We ran BEEF-vdW on the (110) surface of MnFe4PtNi4 (P4mm) (7.2 Å film) and found that its calculated VBM–CBM gap is 0.00 eV.